Calculated properties

Crystal; Symmetry; System; Functional; Remark; Result
monoclinic ZnGaInO4; P2/m; complex formed by F incorporated on the O sublattice and Li incorporated on the Zn sublattice (FO–LiZn), with its cations ordered, on the O site with 3 In + 1 Zn neighbours at a mean 2.12 Å, net spin 1 μB at charge +1 and 0 μB at charge 0, in a metastable form at charge +1; HSE06; such barriers missed their lab check, and real ones can be far lower; classical e⁻ capture barrier (CCD curve crossing, q_initial = +1) 0.48 eV
elementary step HCOOH* ⟶ HCOO* + H* on a Ru(10-15) surface precovered with 2,4-dimethylpentadienyl (C7H11) at 1.2 nm⁻²; -; 1.69 nm² cell, dmpd: 2,4-dimethylpentadienyl; optB88-vdW//rev-vdW-DF2; not checked against measurements; ΔEr (each adsorbed species calculated separately) -1.32 eV
the gas-phase insertion SiH(CH3)3 + SiHCl → CH3SiH(CH3)SiHClCH3; -; -; transition-state theory with Eckart tunneling on r2SCAN-D4//ωB97X-D3(BJ); "the same calculation in ωB97M-V missed its lab check on rates; may be far slower at low pressure"; "log10 of the high-pressure-limit rate constant (cm³ molecule⁻¹ s⁻¹) at 100 °C -21.4; log10 of the high-pressure-limit rate constant (cm³ molecule⁻¹ s⁻¹) at 200 °C -20.0; log10 of the high-pressure-limit rate constant (cm³ molecule⁻¹ s⁻¹) at 300 °C -19.1; log10 of the high-pressure-limit rate constant (cm³ molecule⁻¹ s⁻¹) at 400 °C -18.4"
hydrogen-terminated diamond(111), one H atom per top C; -; etch step (*C)3CH + O(g) → (*C)3C• + OH(g) (O• taking H), 0.88 nm² cell; r2SCAN+rVV10; "this method missed its lab check on barriers; a spin crossing wasn't calculated; no saddle was found; semilocal DFT tends to lower or remove radicals' barriers; the barrier from the intact adsorbed state is unknown"; ETS − EIS 0.00 eV
Co occupying a Si site at the coincidence-site-lattice Σ5 (210)[001] symmetric tilt boundary in fluorite NiSi2; -; substituting for Si 0.7 Å from the boundary plane, one solute atom per 1.30 nm²; r2SCAN; "not checked against measurements; the solute relaxes over 1 Å off that site"; E_seg vs. substitutional solute in bulk NiSi2 (E_seg < 0: segregation favored) -0.43 eV
amorphous In-Ga-Zn oxide (In:Ga:Zn = 3:2:1); -; "O atom (bonded to 3 In; 2.95 Å from the defect) at interstitial H (charge -1; as H on metal; nearest metals Zn at 1.7 Å, In at 1.8 Å, In at 2.6 Å, In at 3.3 Å and Ga at 3.7 Å)"; r2SCAN; "such values missed their lab check; a learned potential made the glass; usually not the lowest form at this charge"; "C_Q(¹⁷O) 4.32 MHz; electric field gradient asymmetry parameter 0.08"
zircon (ZrSiO4); -; complex formed by N incorporated on the O sublattice and a vacant O site (NO–VO), charge 0, spin 1/2, about Cs symmetry, nucleus: O with 1 Si at 1.63 Å and 2 Zr at 2.16 to 2.24 Å, 3.54 Å from the atom with the most spin, mean of 2 alike; r2SCAN on HSE06 geometries; "this charge is never the stable one; in a test radical the isotropic part was over 25% off the all-electron value"; "isotropic hyperfine parameter a for ¹⁷O -6.99 MHz; uniaxial hyperfine constant b of the oxygen-17 nucleus (A∥ = a + 2b) -2.77 MHz"
cobalt-doped zinc blende ZnO, 4.17 at.% on the cation sublattice; -; stress-free, one quasi-random Zn46Co2O48 cell; HSE06 on r2SCAN+rVV10 geometries; "not checked against measurements; a structure has almost no gap, so the k-mesh may be too coarse"; energy difference from the wurtzite phase, E − E_wurtzite 22.7 meV per formula unit
the reaction NiCp(NO)* → Ni(cyclo[CCHCHCHCH])(NO)* + H* on Al/Ni-terminated NiAl(110) precovered with 3.0 (Cp) per nm²; -; 1.64 nm² cell; rev-vdW-DF2; this method missed its lab check on clean surfaces' barriers; activation barrier relative to the adsorbed reactant 1.83 eV
MgO; -; S incorporated on the O sublattice (SO), charge +1, spin 1/2, about D2h symmetry, nucleus: O with 6 Mg at 2.10 to 2.14 Å, 3.0 Å from the atom with the most spin, mean of 8 alike; r2SCAN on HSE06 geometries; -; "¹⁷O CQ -0.55 MHz; integrated spin magnetization in the atom's Voronoi volume 0.025 electrons"
the product complex of the gas-phase abstraction Pt(CH3)2(CO)2 + O → Pt(CH2)(CH3)(CO)2 + OH; -; triplet; ωB97X-D3(BJ); -; "d(C–H) for the bond broken by the reaction 2.72 Å; Mayer bond order of the C–H bond broken in the reaction 0.02; r_O–H (bond formed during the reaction) 0.97 Å; Mayer bond order of the new O–H bond made by the reaction 0.97"
Co at the Rh/TaN coincidence phase boundary, (111) plane of Rh against the N-terminated (0001) plane of WC-type TaN; -; most stable site, one solute atom per 1.00 nm², matched at 16:13 surface cells, rotated by 13.9°, TaN strained by 1.5% and 1.5%; r2SCAN; an idealized interface, with no sites tried inside the TaN; "minimum Co-N distance from the solute 2.10 Å; minimum Co-Rh distance from the solute 2.54 Å; Bader charge of solute Co 0.68 e; Hirshfeld-partitioned magnetic moment of solute Co 2.15 μB; V_Vor(Co solute) 12.7 Å^3"
amorphous In-Ga oxide (In:Ga = 3:1); -; "O atom (neighbours Ga at 1.96 Å (which has 4 O), Ga at 1.97 Å (4 O), In at 2.17 Å (4 O); 2.24 Å from the defect) at an O vacancy (charge +2; the missing O was bonded to 3 In and 1 Ga; nearest metals Ga at 2.0 Å, In at 2.3 Å, In at 2.7 Å, In at 2.8 Å and In at 3.1 Å)"; HSE06 ΔSCF on r2SCAN geometries; "not checked against measurements; a learned potential made the glass; without the cell's charged background, about 0.2 eV higher per unit of positive charge"; oxygen 1s core-level binding energy minus its mean value in the film without defects 1.10 eV
3-atom Nb cluster on TiN(111) capped by 1 ML F occupying the N sites of the following layer; -; lowest form found, including any reaction with the surface; r2SCAN+rVV10; "it reacts with the surface, and a lower structure may well be missing; an idealized termination"; "shortest Nb-Nb bond length in the cluster 2.52 Å; shortest interatomic distance to F in the surface 1.89 Å; Σq_Bader over the cluster atoms 1.54 e; cluster net spin magnetic moment from Hirshfeld analysis 0.0 μB; cluster adhesion energy referenced to the unrelaxed gas-phase cluster in its supported shape (positive means bound) 7.44 eV"
interstitial O near the interface of amorphous Al2O3 on amorphous InGa3Zn2O8; -; 2.2 Å into the amorphous InGa3Zn2O8 from interface 1, bonded to 1 Al + 1 In + 1 Zn at charge +2, bonded to 2 Al + 1 Ga + 1 Zn at charge -2; HISS; "one site in one model; includes a wider rearrangement of the stack; the defect moves or rebonds away from this site; not converged with the cell's size; the same calculation in HSE06 missed its lab check"; defect effective U parameter centered on charge state +1 -0.35 eV
m-HfO2; -; complex formed by Nb incorporated on the Hf sublattice and Sc incorporated on the Hf sublattice (NbHf–ScHf), charge -1, spin 1/2, about C1 symmetry; DD-PBE0 on HSE06 geometries; -; "total hafnium spin population 0.03 electrons; total niobium spin population 0.77 electrons; total oxygen spin population 0.19 electrons; total scandium spin population 0.00 electrons"
a-In–Ga–Zn–O with cation ratio In:Ga:Zn = 3:1:1; -; "O atom (bonded to 4 In; 3.41 Å from the defect) at an O vacancy holding one H (charge -1; as H on metal; the missing O was bonded to 4 In; nearest metals In at 2.1 Å, In at 2.1 Å, In at 2.5 Å, In at 2.6 Å and In at 2.8 Å)"; HSE06 on r2SCAN geometries; "such values missed their lab check; a learned potential made the glass; it may ionize in a larger cell; metals trap two of the electrons, and in HSE06 such forms are almost never as stable as charge +1"; C_Q(¹⁷O) -2.61 MHz
tetragonal Al3Ru2; I4/mmm; vacancy-assisted Mn migration, on Ru's site, paired with a vacancy of Ru; r2SCAN; -; "QTAIM charge of Mn in the ground-state configuration -0.17 e; m_Mn, lowest-energy state 3.24 μB; ground-state relaxation volume 0.0 Å^3; closest Mn-Al contact in the lowest-energy structure 2.59 Å; closest Mn-Ru contact in the lowest-energy structure 2.74 Å"
bare Cu(100); -; "Si atom (in ClH2Si; bonded to 2 H and Cl, and to 4 Cu of the surface) of the adsorbed product of the step SiH2Cl2 → SiH2Cl* + Cl*, coverage 0.99 per nm²"; RPBE ΔSCF on r2SCAN+rVV10 geometries; "its lab check passed, but had no case like this; the product may have lower forms"; Si 2p3/2 binding energy (referenced to the Fermi level, calibrated to one measured line) 100.51 eV
(101) α-cristobalite SiO2 bearing 4.9 OCH3 groups per nm²; -; etch step (*O)3Si(OCH3) + HF(g) + H2O(g) → (*O)3SiF + CH3OH(g) + H2O(g) (HF replacing OCH3, with H2O as the proton's relay), 1.63 nm² cell; HSE06-D3(BJ)//r2SCAN+rVV10; not checked against measurements; "simultaneous adsorption energy of both reactant molecules (below zero when bound) -1.10 eV; ΔE (separated reactants → separated products) -0.13 eV; reaction energy from separated reactants to separated products at the most favorable site found -0.25 eV; final-state energy relative to the separated reactants (products still adsorbed) -0.24 eV; ΔE_des for removal of both gas-phase products 0.11 eV"
reaction Zr(CH3)Cp2* → ZrCp2* + CH3* on Al-terminated D023-ZrAl3(110); -; -; rev-vdW-DF2; -; "transition-state Zr–C bond length for the bond being broken 3.12 Å; magnitude of the imaginary frequency at the transition state in the rigid-slab approximation 28 cm-1; transition-state net Bader charge of the adsorbate -0.27 e; change in forward activation energy on including zero-point energy -0.03 eV"
CF3C(O)CHC(CF)O* → CF2C(O)CHC(CF)O* + F*, Al/Cu-terminated η2-CuAl(001), axes b < c < a; -; -; RPBE//rev-vdW-DF2; -; activation barrier relative to the adsorbed reactant 0.40 eV
bare molybdenum (110) substrate; -; band of the In-C stretch of CH3 bonded to In (one mode per cell) at the reacting site after the step InMe3 → InMe2* + Me*, 1.1 nm² cell; rev-vdW-DF2; "such values missed their lab check in r2SCAN+rVV10; the product may have lower forms"; harmonic normal-mode frequency 471 cm-1
cubic InAs; F-43m; in biaxial tension in (100), equal strains in the plane, free along its normal; r2SCAN; -; minimum acoustic tensor eigenvalue ρv² under 18% biaxial strain 3.8 GPa